Simulation summary

r2SCAN gives Li4Ag3SrF12 (lithium silver strontium fluoride) (Im-3, #204) a mean spins with what they induce (Ag) of 1 μB.
r2SCAN gives Sr4As2N (I4/mmm) a mean spins with what they induce (N) of 0.52 μB.
r2SCAN gives NbMnAs (niobium manganese arsenide) (Pnma, #62) a mean spins with what they induce (Mn) of 2.71 μB.
r2SCAN predicts that Cd2Ru2O7 (cadmium ruthenium oxide) (Fd-3m, #227) has a mean spins with what they induce (Ru) of 2.48 μB.
r2SCAN predicts that Mg2CrV3S8 (magnesium chromium vanadium sulfide) (R-3m, #166) has a mean spins with what they induce (Cr) of 3 μB and a mean spins with what they induce (V) of 2 μB.
r2SCAN gives stannite Cu2FeSnS4 a mean spins with what they induce (Fe) of 4 μB.
r2SCAN predicts that RuAsO4 (I41md) has a mean spins with what they induce (Ru) of 0.85 μB.
r²SCAN+U predicts that ZnNi2F6 (zinc nickel fluoride) (P42/mnm, #136) has a mean spins with what they induce (Ni) of 2 μB.
r2SCAN gives GaVO2 (gallium vanadium oxide) (C2/m, #12) a mean spins with what they induce (V) of 1.77 μB.
r²SCAN+U predicts that Ba2GaMoO6 (I4/mmm) has a mean spins with what they induce (Mo) of 1 μB.
r²SCAN+U+rVV10 gives Cs2LiMnBr5 (Cmc21) a mean spins with what they induce (Mn) of 5 μB.
r²SCAN+U predicts that Gd2NiPtO6 (gadolinium nickel platinum oxide) (P21/c, #14) has a mean spins with what they induce (Gd) of 7 μB and a mean spins with what they induce (Ni) of 2 μB.
r2SCAN gives Cs6Cr2O7 (cesium chromium oxide) (P21/c, #14) a mean spins with what they induce (Cr) of 1.92 μB.
r2SCAN predicts that K3Cd2PtO6 (potassium cadmium platinum oxide) (C2/m, #12) has a mean spins with what they induce (Pt) of 1 μB.
r2SCAN predicts that CrSbTe (P213, #198) has a mean spins with what they induce (Cr) of 3 μB.
r2SCAN predicts that GdC6N9 (Cmcm, #63) has a mean spins with what they induce (Gd) of 7 μB.